DFT-PBEsol run on Ga2La4Sn5 (space group #10) finished: ω_ln = 9.8 meV, product λ⟨ω²⟩ of EPC constant and mean square phonon frequency = 39 meV²
r²SCAN+rVV10 run on ordered CeSb0.8As0.2 (space group #139) finished: maximum on-site magnetic moment = 1.02 Bohr magnetons, net magnetization = 0.00 T, spin polarization ratio at the Fermi energy (absolute value) = 0.00 %, energy of the lowest non-ferromagnetic order relative to the ferromagnetic state = -10 meV per magnetic atom
r²SCAN+rVV10 run on chalcopyrite-type BeP2Si finished: highest AO figure of merit for longitudinal acoustic waves = 3.04 10⁻¹⁵ s³/kg, maximum Brillouin figure of merit n⁷p²/(ρv) = 324.7 10⁻⁹ m² s/kg, pressure coefficient of the mean refractive index = 1.68 10⁻³ per GPa, max. stress optical coefficient (SOC) = 13.9 per TPa
DFT-HSE06 run on Cl6Li2Te (space group #162) finished: calculated bandgap energy = 3.30 eV
HSE06+D3 run on SeSi2 (space group #63) finished: calculated min. direct gap = 0.41 eV, density = 3.41 g/cm³, E_compound − E_competing phases = 53 meV atom⁻¹
DFT-r2SCAN run on Be2Co3Lu (20-21) (space group #191) finished: work function Φ = 3.99 eV
r²SCAN, of the electrons alone, at long wavelengths run on AlB6O18Sr6Y (space group #148) finished: refractive index anisotropy (Δn) = 0.015, refraction index = 1.736
r²SCAN+rVV10, from the optical spectrum run on GeTa2 (space group #62) finished: Drude plasma energy ħω_p = 3.36 eV